Simulation summary

[r²SCAN+D3(BJ)-ATM] Sc4Zr5 (I4/mmm), (110) surface, 13.5 Å film: surface energy γ = 1.36 J m-2
[MACE-MPA-0 (machine-learned potential)] ZnCuPt2 (11-20) (R-3m), 8.3 Å thick layer: surface energy γ = 1.55 J m-2
[r²SCAN+SOC] Ba2Si (010) (Pnma), 13.2 Å thick layer (remark: doubtful: it includes the strain energy of another functional's geometry): surface energy γ = 0.53 J m-2
[r2SCAN] Cs2AuCdO (P21/m), (010) surface, 4.9 Å film: surface energy γ = 0.24 J m-2
[r²SCAN+SOC] W3GeSi5 (110) (I4mm), 4.6 Å thick layer (remark: doubtful: it includes the strain energy of another functional's geometry): surface energy γ = 2.20 J m-2
[HISS+SOC] SrTe (10-10) (P63/mmc), 4.0 Å thick layer (remark: doubtful: it includes the strain energy of another functional's geometry): surface energy γ = 0.42 J m-2
[r²SCAN+rVV10+SOC] TaZn8 (I4/mmm), (110) surface, 11.6 Å film (remark: doubtful: it includes the strain energy of another functional's geometry): surface energy γ = 1.29 J m-2
[LDA] Co2Sc3Si4 (010) (C2/m), 5.8 Å thick layer (remark: doubtful: it includes the strain energy of another functional's geometry): surface energy γ = 2.30 J m-2
[r2SCAN] Sn2BiSbSe5 (Cm), (010) surface, 8.8 Å film: surface energy γ = 0.20 J m-2
[HSE06] Zn2AuTi (110) (F-43m), 6.6 Å thick layer (remark: doubtful: it includes the strain energy of another functional's geometry): surface energy γ = 1.37 J m-2
[PBEsol] Nb5Al (Cmmm), (010) surface, 6.8 Å film: surface energy γ = 2.72 J m-2
[HISS] BaMo3Se3 (P63/m), (0001) surface, 11.2 Å film (remark: doubtful: it includes the strain energy of another functional's geometry): surface energy γ = 0.94 J m-2
[PBEsol] Ti2HfGe2 (101) (P4/mbm), 12.2 Å thick layer: surface energy γ = 2.27 J m-2
[PET-OMat-S (machine-learned potential)] AlHf4C2Te (11-20) (P-6m2), 6.7 Å thick layer: surface energy γ = 1.68 J m-2
[r2SCAN] GaMg2 (10-10) (P63/mmc), 10.8 Å thick layer: surface energy γ = 0.60 J m-2
[PBEsol] Ca2O2Cl3 (010) (C2/m), 10.0 Å thick layer: surface energy γ = 0.40 J m-2
[r2SCAN] CuAgCa4N2 (110) (Amm2), 7.1 Å thick layer: surface energy γ = 1.17 J m-2
[r2SCAN] CdBeSe2 (100) (Pmn21), 7.8 Å thick layer: surface energy γ = 0.33 J m-2
[r²SCAN+rVV10] Ni2CuIn2 (P3m1), (11-20) surface, 4.2 Å film: surface energy γ = 1.31 J m-2
[r2SCAN] Zr5NO2 (110) (C2/c), 9.8 Å thick layer: surface energy γ = 1.77 J m-2
[r2SCAN] Y3AgAl3Ge2 (P-62m), (10-10) surface, 6.0 Å film: surface energy γ = 1.15 J m-2
[r2SCAN] AuTa (101) (P4/mmm), 11.8 Å thick layer: surface energy γ = 1.86 J m-2
[PBEsol] HfNiGe (Pnma), (010) surface, 3.8 Å film: surface energy γ = 2.12 J m-2
[r2SCAN] Ti4C2SSe (11-20) (P-6m2), 6.4 Å thick layer: surface energy γ = 2.16 J m-2
[PET-OMat-S (machine-learned potential)] Rb5ClI4 (001) (Immm), 12.7 Å thick layer: surface energy γ = 0.16 J m-2
[r2SCAN] AlGa2As3 (010) (Cc), 6.9 Å thick layer: surface energy γ = 0.64 J m-2
[PBEsol] Zn2AgZr (110) (Fm-3m), 11.3 Å thick layer: surface energy γ = 1.52 J m-2
[HSE06] Rb2AsOF5 (100) (I4mm), 11.8 Å thick layer: surface energy γ = 0.14 J m-2
[HSE06] CrW2 (001) (I4/mmm), 13.7 Å thick layer (remark: doubtful: it includes the strain energy of another functional's geometry): surface energy γ = 4.48 J m-2
[HISS+SOC] PdTa5 (101) (P4/mmm), 12.4 Å thick layer (remark: doubtful: it includes the strain energy of another functional's geometry): surface energy γ = 2.82 J m-2
[MACE-MPA-0 (machine-learned potential)] AlIn2P3 (110) (Cmc21), 8.0 Å thick layer: surface energy γ = 0.58 J m-2
[r2SCAN] RhV4 (010) (C2/m), 4.1 Å thick layer: surface energy γ = 2.72 J m-2